AsCd2I (Pna2_1, No. 33); r²SCAN; formation energy per atom -0.4 eV/atom
half-Heusler PdSnZr; r2SCAN+rVV10; formation energy per atom -0.9 eV/atom
sodalite-type tetracalcium trialuminate; r²SCAN; formation energy per atom -3.3 eV/atom
CeCu2Se4Tl2 (C2/m, No. 12); r²SCAN; formation energy per atom -0.9 eV/atom